DFT results

compound; space group; system; measured; theory; remark; result
CrSiS3; #148; -; -; rev-vdW-DF2; not the ground state; highest spin magnetic moment among all atomic sites 2.866 μ_B
YMn3Al3GaO12; #148; spins up-up-down; -; HSE; -; "highest spin magnetic moment among all atomic sites 3.814 μ_B; energy difference ΔE with respect to the FM-initialised solution -9.596 meV per Mn atom"
Gd3SbO3; #12; at 10 GPa; -; HISS; not the ground state; highest spin magnetic moment among all atomic sites 6.915 μ_B
BaSrCo4O8; #147; -3% uniaxial strain along [0001]; -; GGA-PBEsol; -; "highest spin magnetic moment among all atomic sites 2.042 μ_B; strain energy per atom 4.069 meV/atom; tension-positive uniaxial stress -2.992 GPa"
C2H4N2NiO4; #14; -; -; HISS; not the ground state; highest spin magnetic moment among all atomic sites 1.781 μ_B
Ta3Ni; #223; on the lattice of Ta3Pd; -; GGA-PBEsol; -; "highest spin magnetic moment among all atomic sites 0.000 μ_B; Poisson's ratio (Voigt–Reuss–Hill average) 0.280; vL (polycrystal) 4.419 km/s; transverse elastic wave velocity in the polycrystal 2.441 km/s; Debye temperature derived from elastic moduli 315.4 K"
Ca2CuF8; C2/m; +1% biaxial strain in the (010) plane; -; AM05; -; highest spin magnetic moment among all atomic sites 0.000 μ_B
KNiGaF6; P312; spins parallel; -; r²SCAN; -; highest spin magnetic moment among all atomic sites 1.778 μ_B
NpSeO5; -; sheet; -; PBEsol+U+D3(BJ); -; highest spin magnetic moment among all atomic sites 0.780 μ_B
Ba2UMnS6; Fm-3m; +0.5% uniaxial strain along [110]; -; HISS; -; highest spin magnetic moment among all atomic sites 4.146 μ_B
Ag2Li2MoO4; #12; on the lattice of Na2Li2MoO4; -; GGA-PBEsol; doubtful; highest spin magnetic moment among all atomic sites 0.384 μ_B
Ba2Ni3Sb2O2; #139; -; -; PBEsol+SOC; doubtful; highest spin magnetic moment among all atomic sites 0.559 μ_B
CuSiO3; #51; -2.4% biaxial strain in the (001) plane, other dimensions held; -; mBEEF; not the ground state; highest spin magnetic moment among all atomic sites 0.712 μ_B
BaSmFe2O5; #123; -; -; GGA-PBEsol; -; highest spin magnetic moment among all atomic sites 5.107 μ_B
C14H24N2NiO15P4; #15; +2% biaxial strain in the (001) plane; -; optB86b-vdW+U; -; highest spin magnetic moment among all atomic sites 1.796 μ_B
BiMnO3; #146; -; BiMnO3 (monoclinic perovskite, C2): ordered moment = 3.2 μB (for Mn, 20 K, neutron powder diffraction); r²SCAN+rVV10; not the ground state; highest spin magnetic moment among all atomic sites 4.350 μ_B
VGaO3; #161; -; -; v2-sregTM; -; highest spin magnetic moment among all atomic sites 1.824 μ_B
La3MnAlS7; #173; spins alternating (0001) planes; -; GGA-PBEsol; -; "highest spin magnetic moment among all atomic sites 3.895 μ_B; energy difference ΔE with respect to the ferromagnetically initialised state -207.6 meV per Mn atom"
C14H16Cu2N8S4; #2; at 2 GPa; -; r²SCAN+rVV10; -; highest spin magnetic moment among all atomic sites 0.510 μ_B
CsIrF6; R-3m; -; -; r²SCAN; -; "highest spin magnetic moment among all atomic sites 1.329 μ_B; median energy of optical transitions 7.998 eV"
La6IrO12; #148; -; -; B1WC; -; highest spin magnetic moment among all atomic sites 0.564 μ_B
Ca2CrO3I; #129; on the lattice of Ca2CrO3Br; -; HSE06+D3(BJ); -; highest spin magnetic moment among all atomic sites 2.473 μ_B
ZnCrF6; #148; -; -; HSE; -; highest spin magnetic moment among all atomic sites 1.735 μ_B
NiO; R-3m; +1.5% uniaxial strain along [1-100]; unstrained NiO (rhombohedral, R-3m): ordered moment = 2 μB (for Ni, neutron diffraction); RS-DDH; -; highest spin magnetic moment among all atomic sites 1.583 μ_B